Calculated properties

amorphous InGaZnO₄ with 6.9 OH/nm², band of the bend of OH bonded to Ga and In (the 3rd highest in wavenumber of 3 such; 2 modes per cell), cell area 1.2 nm² by rev-vdW-DF2 (remark: not checked against measurements; one small patch, and a learned potential made the glass) -> per-cell infrared absorption intensity for light polarized normal to the surface 12 km/mol
amorphous SiO₂ with 4.1 OH/nm², band of the skeletal bend at CH bonded to two C and Hf (mixed with the bend of CH bonded to two C and Hf; skeletal bend at Hf bonded to five C, N and two O; 2 modes per cell) at the reacting site after the step O-H* + O-Hf(C5H5)(NMe2)2* → (O)2Hf(C5H5)(NMe2)* + HNMe2 (earlier: HfCp(NMe2)3 binds at O-H and loses NMe2 as HNMe2), cell area 1.5 nm² by r²SCAN+rVV10 (remark: such values missed their lab check in r2SCAN+rVV10; one small patch, and a learned potential made the glass; the product may have lower forms) -> intensity-weighted mean harmonic frequency 860 1/cm